First-principles data

Task: estimate the r2SCAN result for NbFe4Ru (F-43m).
Answer: bulk modulus K 189 GPa

Q: What does r2SCAN+rVV10 give for C26H34Br2N2 (P-1)?
A: The bulk modulus K is 11 GPa.

Task: estimate the r2SCAN result for Zr5Mn4Ni (P4/mmm).
Answer: bulk modulus K 92 GPa

Task: estimate the r2SCAN result for Sr3Mg4In4 (Immm).
Answer: bulk modulus K 36 GPa

Task: estimate the r2SCAN result for NbGaGe (Cmcm).
Answer: bulk modulus K 145 GPa

Task: estimate the r2SCAN result for Y2ScAg3 (P4/mmm).
Answer: bulk modulus K 77 GPa

Q: What does r2SCAN give for Sr2N2S (C2/c)?
A: The bulk modulus K is 55 GPa.

Q: What does r2SCAN give for Pd2Au3Ga2 (C2/m)?
A: The bulk modulus K is 128 GPa.